DFT results

DFT-HSE06 run on amorphous SiO2 capped with amorphous Hf0.5Zr0.5O2, Hf atom (bonded to 6 O at 1.96 to 2.62 Å; 4.6 Å from the defect's centre; 1.7 Å into the amorphous Hf0.5Zr0.5O2 from the interface) at interstitial H (charge +1; 1.7 Å into the amorphous SiO2 from the interface) in a stack (remark: one small model of the interface) finished: ground-state IAO charge of Hf = 1.61 e
DFT-HSE06 run on monoclinic HfO2(001) on amorphous SiO2, Hf atom (bonded to 6 O at 2.02 to 2.24 Å; 2.1 Å from the defect's centre; 4.0 Å into the monoclinic HfO2 from the interface) at an O vacancy (charge -1; spin moment 1 μB; 2.5 Å into the monoclinic HfO2 from the interface) in a stack (remark: one small model of the interface) finished: ground-state IAO charge of Hf = 1.20 e